Computed values

[PBE] HfBa3F10 [Pmmm]: ΔE_f = -3.77 eV/atom